Calculated properties

PBEsol run on (11-20) Pb2SnS2Te surface (space group P-3m1, #164), thickness t = 8.5 Å finished: VBM depth below vacuum = 4.5 eV
HSE06 run on (001) AgPbAsS3 surface (space group P21/c, #14), thickness t = 7.2 Å finished: VBM depth below vacuum = 5.6 eV
LDA run on (110) Cs2TlMnCl6 surface (space group Fm-3m, #225), thickness t = 7.5 Å finished: VBM depth below vacuum = 5.6 eV
HISS run on (100) Rb2NaLaF6 surface (space group I4/m, #87), thickness t = 6.3 Å finished: VBM depth below vacuum = 9.3 eV
r2SCAN+D3(BJ) run on (11-20) NaGaSi surface (space group P63/mmc, #194), thickness t = 4.1 Å finished: VBM depth below vacuum = 3.3 eV
HSE06 run on (010) MgHg2SeTe2 surface (space group Cm, #8), thickness t = 9.0 Å finished: VBM depth below vacuum = 5.9 eV
PBEsol run on (110) Cs3H2F surface (space group I4/mmm, #139), thickness t = 9.2 Å finished: VBM depth below vacuum = 3.0 eV
HSE06 run on CaCuAs (space group I41md), (110) surface, 5.8 Å film finished: VBM depth below vacuum = 4.2 eV